1. thermal ALD of CoSi2 on Si-terminated CoSi2(111) from Co(acac)2, then SiCl4, then H2, doses: 10 Pa for 2 s then 100 Pa for 10 s then 100 Pa for 10 s, with 5 s purges, acac: acetylacetonate: a mean-field microkinetic model on r2SCAN+rVV10//rev-vdW-DF2 (worse than guessing on published processes) (remark: this model missed its lab check; growth from the precursor alone may be false; the model has no sink for the precursor's carbon, so any that stays limits growth; the precursor may be bound too weakly, as this method favours another spin; saturation is unsure, as dense layers rebuild the surface; self-limited growth, off the film's composition, with solid SiO2 favoured) net Co growth per cycle (400 °C) 1.8 atoms/nm², net Si growth per cycle (400 °C) 0.039 atoms/nm²
2. thermal atomic layer deposition of CoSi on the Co/Si-terminated CoSi(100) surface using Co(iPr-DAD)2 followed by Si2H6, doses: 10 Pa for 2 s then 100 Pa for 10 s, with 5 s purges, iPr-dad: 1,4-diisopropyl-1,4-diazabutadiene: a mean-field microkinetic model on r2SCAN+rVV10//rev-vdW-DF2 (worse than guessing on published processes) (remark: this model missed its lab check; growth from the precursor alone may be false; the model has no sink for the precursor's carbon, so any that stays limits growth; the slab's lower magnetic state isn't used; no growth of CoSi, with solid SiC favoured; that may be false, as this functional puts deposition too far uphill) net Co growth per cycle (300 °C) 0.00 atoms/nm², net Si growth per cycle (300 °C) 0.00 atoms/nm², net Co growth per cycle (400 °C) 0.00 atoms/nm², net Si growth per cycle (400 °C) 0.00 atoms/nm²